Simulation summary

Ge3SSeTe [P1] by r2SCAN+rVV10 => calculated widest gap near the Fermi level 0.373 eV, calculated gap between filled and empty levels 0.373 eV